optB88-vdW//rev-vdW-DF2 gives the reaction 1/2 [RhCl3]2(g) + SiH3CH3(g) → Rh(s) + SiCl3CH3(g) + 3/2 H2(g) (remark: this method missed its lab check, putting depositions too far uphill) a reaction energy from total electronic energies of -4.20 eV, a reaction free energy at 200 °C with each gas at 1 bar of -4.60 eV, a reaction free energy at 300 °C with each gas at 1 bar of -4.68 eV and a reaction free energy at 400 °C with each gas at 1 bar of -4.75 eV.
RPBE//rev-vdW-DF2 predicts that the reaction TiF4(g) + 4 SiH2I2(g) → TiSi2(s) + 2 SiF2(g) + 4 H2(g) + 4 I2(g) (remark: this method missed its lab check, putting depositions too far uphill) has a reaction energy from total electronic energies of 7.55 eV, a reaction free energy at 200 °C with each gas at 1 bar of 4.59 eV, a reaction free energy at 300 °C with each gas at 1 bar of 4.04 eV and a reaction free energy at 400 °C with each gas at 1 bar of 3.48 eV.
RPBE//rev-vdW-DF2 predicts that the reaction Ru(tmm)(CO)3(g) + 3 O2(g) → Ru(s) + 2 CO2(g) + 5 CO(g) + 3 H2(g) (tmm: trimethylenemethane) (remark: this method missed its lab check, putting depositions too far uphill) has a reaction energy from total electronic energies of -7.34 eV, a reaction free energy at 200 °C with each gas at 1 bar of -11.96 eV, a reaction free energy at 300 °C with each gas at 1 bar of -12.78 eV and a reaction free energy at 400 °C with each gas at 1 bar of -13.59 eV.
rev-vdW-DF2 predicts that the formation of solid molybdenum from MoF5(g) and 5/3 SiH3CH3(g) with release of 5/3 SiF3CH3(g) and 5/2 H2(g) (remark: this method missed its lab check, putting depositions too far uphill) has a reaction energy from total electronic energies of -6.23 eV, a reaction free energy at 200 °C with each gas at 1 bar of -6.77 eV, a reaction free energy at 300 °C with each gas at 1 bar of -6.87 eV and a reaction free energy at 400 °C with each gas at 1 bar of -6.98 eV.
r²SCAN+rVV10//rev-vdW-DF2 predicts that the reaction Ti(N(CH3)2)4(g) + Al(CH3)3(g) → TiAl(s) + 4 HCN(g) + 1/2 H2(g) + 7 CH4(g) (remark: this method missed its lab check, putting depositions too far uphill) has a reaction energy from total electronic energies of 4.57 eV, a reaction free energy at 200 °C with each gas at 1 bar of -2.19 eV, a reaction free energy at 300 °C with each gas at 1 bar of -3.44 eV and a reaction free energy at 400 °C with each gas at 1 bar of -4.68 eV.
optB88-vdW//rev-vdW-DF2 predicts that the reaction Ni(Me-amd)2(g) + 2 SiH3N(CH3)2(g) → NiSi2(s) + 2 CH3NC(CH3)NCH2(g) + 2 CH3NCH2(g) + 5 H2(g) (Me-amd: N,N'-dimethylacetamidinate) (remark: this method missed its lab check, putting depositions too far uphill) has a reaction energy from total electronic energies of 3.67 eV, a reaction free energy at 200 °C with each gas at 1 bar of -0.78 eV, a reaction free energy at 300 °C with each gas at 1 bar of -1.54 eV and a reaction free energy at 400 °C with each gas at 1 bar of -2.32 eV.
optB88-vdW//rev-vdW-DF2 gives the reaction [AlH(CH3)2]2(g) + 1/2 [NiCl2]2(g) → Ni(s) + Al(CH3)3(g) + Al(CH3)Cl2(g) + H2(g) (remark: this method missed its lab check, putting depositions too far uphill) a reaction energy from total electronic energies of -2.36 eV, a reaction free energy at 200 °C with each gas at 1 bar of -3.32 eV, a reaction free energy at 300 °C with each gas at 1 bar of -3.50 eV and a reaction free energy at 400 °C with each gas at 1 bar of -3.69 eV.
optB88-vdW//rev-vdW-DF2 predicts that the reaction ScCp2Cl(g) + 4 AlH3(N(CH3)3)(g) → Al3Sc(s) + AlCl(g) + 2 CpH(g) + 4 N(CH3)3(g) + 5 H2(g) (remark: this method missed its lab check, putting depositions too far uphill) has a reaction energy from total electronic energies of 3.63 eV, a reaction free energy at 200 °C with each gas at 1 bar of -0.78 eV, a reaction free energy at 300 °C with each gas at 1 bar of -1.65 eV and a reaction free energy at 400 °C with each gas at 1 bar of -2.52 eV.
optB88-vdW//rev-vdW-DF2 predicts that the reaction Ru(s) + Al(CH3)3(g) → RuAl(s) + 3/4 C(s) + 9/4 CH4(g) (remark: this method missed its lab check, putting depositions too far uphill) has a reaction energy from total electronic energies of -2.40 eV, a reaction free energy at 200 °C with each gas at 1 bar of -2.73 eV, a reaction free energy at 300 °C with each gas at 1 bar of -2.80 eV and a reaction free energy at 400 °C with each gas at 1 bar of -2.86 eV.
r²SCAN+rVV10//rev-vdW-DF2 gives the reaction Ir(MeCp)(chd)(g) → Ir(s) + chd(g) + 17/18 cyclo[C(CH2)CHCHCHCH](g) + 1/3 CH4(g) (chd: 1,3-cyclohexadiene) (remark: this method missed its lab check, putting depositions too far uphill) a reaction energy from total electronic energies of 0.55 eV, a reaction free energy at 200 °C with each gas at 1 bar of -0.61 eV, a reaction free energy at 300 °C with each gas at 1 bar of -0.82 eV and a reaction free energy at 400 °C with each gas at 1 bar of -1.04 eV.
optB88-vdW//rev-vdW-DF2 gives the reaction 2 RuCl4(g) + 7 SiH4(g) → Ru2Si3(s) + 4 SiCl2(g) + 14 H2(g) (remark: this method missed its lab check, putting depositions too far uphill) a reaction energy from total electronic energies of -7.39 eV, a reaction free energy at 200 °C with each gas at 1 bar of -12.85 eV, a reaction free energy at 300 °C with each gas at 1 bar of -13.87 eV and a reaction free energy at 400 °C with each gas at 1 bar of -14.91 eV.
rev-vdW-DF2 gives the reaction 7 AlH3(N(CH3)3)(g) + TiF4(g) → Al3Ti(s) + 4 AlH2F(g) + 7 N(CH3)3(g) + 13/2 H2(g) (remark: this method missed its lab check, putting depositions too far uphill) a reaction energy from total electronic energies of 2.47 eV, a reaction free energy at 200 °C with each gas at 1 bar of -4.04 eV, a reaction free energy at 300 °C with each gas at 1 bar of -5.27 eV and a reaction free energy at 400 °C with each gas at 1 bar of -6.50 eV.
r²SCAN+rVV10//rev-vdW-DF2 predicts that the reaction 23 Mo(s) + Mo(CH2CHCHCH2)3(g) → 12 Mo2C(s) + 9 H2(g) (remark: this method missed its lab check, putting depositions too far uphill) has a reaction energy from total electronic energies of -6.87 eV, a reaction free energy at 200 °C with each gas at 1 bar of -13.52 eV, a reaction free energy at 300 °C with each gas at 1 bar of -14.46 eV and a reaction free energy at 400 °C with each gas at 1 bar of -15.43 eV.
optB88-vdW//rev-vdW-DF2 predicts that the reaction MoCl5(g) + 13/4 SiH3CH3(g) → MoSi2(s) + 5/4 SiCl4(g) + 13/4 H2(g) + 13/4 CH4(g) (remark: this method missed its lab check, putting depositions too far uphill) has a reaction energy from total electronic energies of -5.21 eV, a reaction free energy at 200 °C with each gas at 1 bar of -6.55 eV, a reaction free energy at 300 °C with each gas at 1 bar of -6.84 eV and a reaction free energy at 400 °C with each gas at 1 bar of -7.13 eV.
r²SCAN+rVV10//rev-vdW-DF2 predicts that the reaction IrCl(CO)3(g) + SiH3CH3(g) → IrSi(s) + 3 CO(g) + H2(g) + CH3(g) + HCl(g) (remark: this method missed its lab check, putting depositions too far uphill) has a reaction energy from total electronic energies of 2.49 eV, a reaction free energy at 200 °C with each gas at 1 bar of -0.31 eV, a reaction free energy at 300 °C with each gas at 1 bar of -0.82 eV and a reaction free energy at 400 °C with each gas at 1 bar of -1.34 eV.
RPBE//rev-vdW-DF2 gives the reaction W(C6H6)2(g) + 5 SiH2Cl2(g) → WSi2(s) + 3 SiCl2(g) + 6 C2H2(g) + 3 H2(g) + 4 HCl(g) (remark: this method missed its lab check, putting depositions too far uphill) a reaction energy from total electronic energies of 16.26 eV, a reaction free energy at 200 °C with each gas at 1 bar of 8.14 eV, a reaction free energy at 300 °C with each gas at 1 bar of 6.62 eV and a reaction free energy at 400 °C with each gas at 1 bar of 5.10 eV.
optB88-vdW//rev-vdW-DF2 predicts that the reaction Ta((CH3)3CN)(N(CH3)2)3(g) + 2 SiH3CH3(g) → TaSi2(s) + CH3C(CH2)CH3(g) + 1/3 CH3CHCH2(g) + 3 CH3NCH2(g) + HCN(g) + 13/2 H2(g) (remark: this method missed its lab check, putting depositions too far uphill) has a reaction energy from total electronic energies of 7.21 eV, a reaction free energy at 200 °C with each gas at 1 bar of 0.49 eV, a reaction free energy at 300 °C with each gas at 1 bar of -0.67 eV and a reaction free energy at 400 °C with each gas at 1 bar of -1.85 eV.
r²SCAN+rVV10//rev-vdW-DF2 predicts that the reaction NbH3Cp2(g) + Si2Cl6(g) + 5/2 H2(g) → NbSi2(s) + 2 CpH(g) + 6 HCl(g) (remark: this method missed its lab check, putting depositions too far uphill) has a reaction energy from total electronic energies of 4.36 eV, a reaction free energy at 200 °C with each gas at 1 bar of 1.83 eV, a reaction free energy at 300 °C with each gas at 1 bar of 1.30 eV and a reaction free energy at 400 °C with each gas at 1 bar of 0.77 eV.
optB88-vdW//rev-vdW-DF2 predicts that the reaction IrH(PF3)4(g) + 5/2 [AlCl3]2(g) + 13 H2(g) → IrAl(s) + 4 AlF3(g) + 15 HCl(g) + 4 PH3(g) (remark: this method missed its lab check, putting depositions too far uphill) has a reaction energy from total electronic energies of 9.64 eV, a reaction free energy at 200 °C with each gas at 1 bar of 3.78 eV, a reaction free energy at 300 °C with each gas at 1 bar of 2.58 eV and a reaction free energy at 400 °C with each gas at 1 bar of 1.42 eV.
rev-vdW-DF2 predicts that the reaction 11/2 AlH3(N(CH3)3)(g) + TaF5(g) → Al3Ta(s) + 5/2 AlHF2(g) + 11/2 N(CH3)3(g) + 7 H2(g) (remark: this method missed its lab check, putting depositions too far uphill) has a reaction energy from total electronic energies of -1.35 eV, a reaction free energy at 200 °C with each gas at 1 bar of -6.77 eV, a reaction free energy at 300 °C with each gas at 1 bar of -7.81 eV and a reaction free energy at 400 °C with each gas at 1 bar of -8.86 eV.
r²SCAN+rVV10//rev-vdW-DF2 predicts that the reaction Pt(CH3)3Cp(g) + SiH2I2(g) → PtSi(s) + CpH(g) + 3/2 C2H4(g) + H2(g) + 2 HI(g) (remark: this method missed its lab check, putting depositions too far uphill) has a reaction energy from total electronic energies of 0.28 eV, a reaction free energy at 200 °C with each gas at 1 bar of -2.15 eV, a reaction free energy at 300 °C with each gas at 1 bar of -2.58 eV and a reaction free energy at 400 °C with each gas at 1 bar of -3.00 eV.